DFT results

Crystal	Case	Functional	Remark	Result
SiH4 on Si-precovered Ru(10-15) (5.9 Si/nm²)	1.35 nm² cell	optB88-vdW//rev-vdW-DF2	the same calculation in rev-vdW-DF2 missed its lab check on clean surfaces; it may split as it lands	E_ads (negative if bound) -1.74 eV
atomic I adsorbed on Ru/Si-terminated CsCl-type RuSi(110) precovered with 5.1 I per nm²	0.97 nm² cell	optB88-vdW//rev-vdW-DF2	the same calculation in rev-vdW-DF2 missed its lab check on clean surfaces	E_ads (negative if bound) -2.01 eV; change in adsorption energy relative to the clean surface (positive = weaker binding) 0.66 eV
PH3 on clean InAs(110)	coverage 0.64 per nm², intact	ωB97M-V//r²SCAN+rVV10	the same calculation in r2SCAN+rVV10 missed its lab check	adsorption energy E_ads (negative = exothermic) -0.70 eV
SiH2(NHtBu)2 adsorbed on Si0.5Ge0.5(100), with OH on each dimer's Si and H on its Ge, on alternate sides of the row	coverage 0.41 per nm², intact	HSE06-D3//r²SCAN+rVV10	not checked against measurements; one random arrangement of the alloy	adsorption energy E_ads (negative = exothermic) -1.12 eV